DFT results

When the indium gallium sulfide InGaS<sub>2</sub> (Pmn2<sub>1</sub>) (uniaxial strain ∥ [010]: -2.4%) is calculated with r2SCAN0, the computed band gap is 3.73 eV.